gaseous NbCl4(OSiMe3), name: tetrachloro(trimethylsiloxo)niobium; ωB97M-V without VV10//ωB97X-D3(BJ) (remark: not checked against measurements); mean static electronic polarizability: 25.1 Å³
gaseous S(NEt2)2, name: bis(diethylamido)sulfur; ωB97M-V without VV10//ωB97X-D3(BJ) (remark: not checked against measurements); mean static electronic polarizability: 20.7 Å³